Calculated properties

[hybrid DFT (HSE06)] GaN (gallium mononitride), complex formed by a gallium monovacancy and a manganese-on-gallium substitution, charge -2, spin 3/2, about Cs symmetry, nucleus: Ga with 4 N at 1.85 to 1.98 Å, 3.17 Å from the atom with the most spin, mean of 2 alike (remark: may be spin-contaminated; the isotropic part lacks core polarization): smallest-magnitude principal value of the ⁶⁹Ga hyperfine tensor = 19.5 MHz, ⁶⁹Ga principal hyperfine coupling constant (second largest in magnitude) = 20.2 MHz, ⁶⁹Ga principal hyperfine coupling constant (largest in magnitude) = 24.0 MHz